| Crystal | Case | Theory | Remark | Infrared intensity per cell for polarization perpendicular to the surface [km/mol] |
|---|---|---|---|---|
| SiO2(101) (α-cristobalite, 4.9 single silanols/nm²) | band of the O-H stretch of OH bonded to Hf (the 2nd highest in wavenumber of 3 such; one mode per cell) at the reacting site before the step Hf-O-H* + Hf(NMe2)4 → Hf-O-Hf(NMe2)3* + HNMe2 (earlier: HfCl4 binds at O-H and loses Cl as HCl, then H2O replaces the grafted group's Cl with OH, releasing HCl (three times)), 1.6 nm² cell | rev-vdW-DF2 | not checked against measurements | 0.9 |